{"formula": "Ir2Si", "sg": "Fm-3m, No. 225", "xc": "r2SCAN", "average nearest-neighbor distance ⟨dNN⟩ [Å]": 2.433, "unit-cell parameter a [Å]": 5.620, "mean distance between the iridium site and the 10 closest atoms [Å]": 2.659}
{"formula": "Gd2Zn2In", "sg": "P4/mbm, No. 127", "case": "lattice fixed to that of Gd2Cu2In", "xc": "PBEsol", "average nearest-neighbor distance ⟨dNN⟩ [Å]": 2.752, "mean first-shell distance ⟨R⟩ for the Zn site [Å]": 2.547}
{"formula": "MnAl6", "sg": "Cmcm", "case": "-2.25% uniaxial strain along [001], other dimensions held", "xc": "r2SCAN", "average nearest-neighbor distance ⟨dNN⟩ [Å]": 2.465, "shortest Mn–neighbor distance in the first coordination shell [Å]": 2.404, "longest center-to-vertex distance in the Mn coordination polyhedron [Å]": 2.619}
{"formula": "Cr3Zn3O8", "sg": "R-3m, No. 166", "case": "lattice fixed to that of Mo3Zn3O8", "xc": "r2SCAN", "average nearest-neighbor distance ⟨dNN⟩ [Å]": 1.956, "mean distance between the chromium site and the 6 closest atoms [Å]": 1.973}
{"formula": "VCo2Si3", "sg": "R3m", "case": "+1.5% uniaxial strain along [0001], other dimensions held", "xc": "r2SCAN", "average nearest-neighbor distance ⟨dNN⟩ [Å]": 2.315, "shortest Si–neighbor distance in the first coordination shell [Å]": 2.316, "longest center-to-vertex distance in the Si coordination polyhedron [Å]": 2.763}
{"formula": "TiNbMo6", "sg": "P4/mmm, No. 123", "case": "shear strain of +1.5% between the [110] and [001] directions", "xc": "r2SCAN", "average nearest-neighbor distance ⟨dNN⟩ [Å]": 2.728, "shortest Mo–neighbor distance in the first coordination shell [Å]": 2.726, "longest center-to-vertex distance in the Mo coordination polyhedron [Å]": 2.759}
{"formula": "V4Co4Zn3Cu", "sg": "I4mm", "case": "on the lattice of V4Ru4Zn3Cu", "xc": "r2SCAN", "remark": "doubtful", "average nearest-neighbor distance ⟨dNN⟩ [Å]": 2.518, "mean distance between the cobalt site and the 14 closest atoms [Å]": 2.745}
{"formula": "Mg4AuCu2Al", "sg": "C2/m, No. 12", "case": "shear strain of +0.75% between the [100] and [010] directions", "xc": "PBEsol", "average nearest-neighbor distance ⟨dNN⟩ [Å]": 2.716, "shortest Au–neighbor distance in the first coordination shell [Å]": 2.704, "longest center-to-vertex distance in the Au coordination polyhedron [Å]": 2.778}
{"formula": "Co2Fe4Ni3", "sg": "C2/m, No. 12", "case": "lattice fixed to that of Co2Pt4Ni3", "xc": "PBEsol", "average nearest-neighbor distance ⟨dNN⟩ [Å]": 2.560, "mean distance between the iron site and the 12 closest atoms [Å]": 2.635}
{"formula": "SrMgSi", "sg": "Pnma, No. 62", "case": "under uniaxial strain of +2% in the [100] direction, other dimensions fixed", "xc": "HSE06", "average nearest-neighbor distance ⟨dNN⟩ [Å]": 2.947, "shortest Mg–neighbor distance in the first coordination shell [Å]": 2.784, "longest center-to-vertex distance in the Mg coordination polyhedron [Å]": 2.978}
{"formula": "Hg7Se5Te2", "sg": "R3m, No. 160", "case": "+1.5% equibiaxial strain in (0001), other strain components zero", "xc": "r2SCAN", "average nearest-neighbor distance ⟨dNN⟩ [Å]": 2.721, "shortest Te–neighbor distance in the first coordination shell [Å]": 2.822, "longest center-to-vertex distance in the Te coordination polyhedron [Å]": 2.864}
{"formula": "TaV6", "sg": "I4/mmm", "case": "on the lattice of TaNb6", "xc": "r2SCAN", "average nearest-neighbor distance ⟨dNN⟩ [Å]": 2.836, "mean distance between the vanadium site and the 8 closest atoms [Å]": 2.845}